First-principles data

- tetragonal ordered Hf0.5Ti0.5N (space group I4_1/amd, no. 141), (001) face, 8.7 Å slab: PBEsol work function 2.39 eV
- Sr-Mg-Ag-Ga compound SrMgAg2Ga2, (10-10)-oriented film, around 12 angstroms thick, outermost silver swapped out for zinc: PBEsol work function 4.14 eV